With r2SCAN, we obtain for the (10-10) surface of NaY2Al7C7 (space group P-3m1) a surface energy of 1.9 J/m^2.

With r2SCAN, we obtain for the (21-31) surface of Y2RuIr3 (space group R-3m) a surface energy of 2.1 J/m^2.

Calculations on a (101)-oriented NaCu₂Si₂ surface (space group I4/mmm) with r2SCAN yield a surface energy of 0.8 J/m^2.

Calculations on a (102)-oriented SnWO₄ surface (space group Pnma) with r2SCAN yield a surface energy of 0.2 J/m^2.